Computed values

[SevenNet-l3i5 (machine-learned potential)] Nb3CrO8 (Immm): volume = 12.2 A^3/atom
[PBE+D3(BJ)] HgZnSeTe (P3m1): volume = 28.9 A^3/atom